Simulation summary

1. β-gallium sesquioxide, Fe–Li defect pair (Fe_Ga–Li_Ga), charge +1, spin 3, on the Ga site with 4 O at a mean 1.84 Å and the Ga site with 6 O at a mean 2.00 Å, about C1 symmetry, nucleus: Fe with 6 O at 1.71 to 2.13 Å, part of the defect and with the most spin: HSE06 hybrid DFT (remark: transition-metal guests' couplings missed their lab check; the orbital term is left out, and may be large) A_iso(⁵⁷Fe) -12.4 MHz, axial component T of the ⁵⁷Fe hyperfine tensor (A∥ = a_iso + 2T) -2.71 MHz
2. wurtzite gallium mononitride, F–Fe defect pair (F_N–Fe_Ga), charge +1, spin 2, about Cs symmetry, nucleus: Fe with 3 N at 1.94 to 1.95 Å, part of the defect and with the most spin: PBEsol on HSE06 geometries (remark: transition-metal guests' couplings missed their lab check; the orbital term is left out, and may be large) A_iso(⁵⁷Fe) -12.9 MHz, axial component T of the ⁵⁷Fe hyperfine tensor (A∥ = a_iso + 2T) -3.86 MHz
3. cubic yttrium sesquioxide, Fe substitutional on Y, charge -1, spin 2, on the Y site with 6 O at a mean 2.28 Å, about Ci symmetry, nucleus: Fe with 6 O at 2.22 to 2.31 Å, part of the defect and with the most spin: PBEsol on HSE06 geometries (remark: transition-metal guests' couplings missed their lab check; the orbital term is left out, and may be large) A_iso(⁵⁷Fe) -19.3 MHz, axial component T of the ⁵⁷Fe hyperfine tensor (A∥ = a_iso + 2T) -4.96 MHz